crystal & system & functional & mag. moment on the Br (atomic spheres, 131.8 fs) [μB] \\
\hline
monoclinic HfO$_{2}$(-111), OH-terminated with 2.3 terminal and 2.3 bridging groups per nm², where Br substitutes for OH at 3.1 per nm² & recoil ejection of Br from the surface, kick along the outward normal to the Br atom, which has 2 Br-Hf bonds to the surface and lies 0.29 Å below the highest atom, 1.31 nm² cell at 0 K, one trajectory after a recoil of 6.028 eV & r²SCAN molecular dynamics & 0.00 \\